Computed values

| compound | symmetry | case | theory | remark | result |
|---|---|---|---|---|---|
| bimolecular gas-phase exchange NbI5 + Al(C2H5)3 → Nb(C2H5)I4 + Al(C2H5)2I | - | - | transition-state theory with Eckart tunneling on PBE0-D3(BJ)//ωB97X-D3(BJ) | not checked against measurements; one step's saddle wasn't found in DFT; overstated, as the saddle lies below the reactants | log10 k at 100 °C (high-pressure limit, k in cm³ molecule⁻¹ s⁻¹) -13.0; log10 k at 200 °C (high-pressure limit, k in cm³ molecule⁻¹ s⁻¹) -13.7; log10 k at 300 °C (high-pressure limit, k in cm³ molecule⁻¹ s⁻¹) -14.2; log10 k at 400 °C (high-pressure limit, k in cm³ molecule⁻¹ s⁻¹) -14.5 |
| MgO | Fm-3m | B on Mg's site next to Sc on Mg's site, charge -1, spin 1/2, about Cs symmetry, nucleus: O with 1 B at 1.37 Å and 5 Mg at 2.05 to 2.41 Å, 1.37 Å from the atom with the most spin | PBEsol on HSE06 geometries | - | a_iso(¹⁷O) -1.64 MHz; uniaxial hyperfine constant b of the oxygen-17 nucleus (A∥ = a + 2b) -11.9 MHz; ¹⁷O quadrupole coupling constant 2.50 MHz; Voronoi spin population of the atom 0.064 electrons |